Simulation summary

With r2SCAN meta-GGA, we obtain for the (10-13) facet of hexagonal MnNiGe (remark: perhaps lowered by a distortion) a surface energy of 1.27 J/m². With r2SCAN+rVV10, we obtain for the (111) surface of Cs2MoS4 in Pnma a surface energy of 0.26 J/m². With r2SCAN meta-GGA, we obtain for the (201) facet of strontium bromide in #62 a surface energy of 0.17 J/m². With r2SCAN meta-GGA, we obtain for the (010) facet of MnFeGa in #62 a surface energy of 1.86 J/m². With r2SCAN meta-GGA, we obtain for the (031) facet of ScTcGa in #74 a surface energy of 1.81 J/m². Calculations on the (0001) facet of RbIrS2 in #166 with r2SCAN meta-GGA (remark: may be polar) yield a surface energy of 1.19 J/m². With r2SCAN meta-GGA, we obtain for the (118) facet of ScPt7Si2 in #139 a surface energy of 1.85 J/m². Calculations on the (11-2) facet of AsSeS in #12 with r2SCAN+rVV10 yield a surface energy of 0.13 J/m². Calculations on the (100) facet of Ag2HgTeBr2 in #36 with r2SCAN meta-GGA yield a surface energy of 0.12 J/m². With r2SCAN+D4, we obtain for the (001) surface of Hf2Bi in I4/mmm a surface energy of 0.75 J/m². With r2SCAN+rVV10, we obtain for the (11-5) facet of SbSe2 in #12 a surface energy of 0.36 J/m². With r2SCAN meta-GGA, we obtain for the (10-10) facet of LiFe6Ge6 in #191 a surface energy of 1.37 J/m².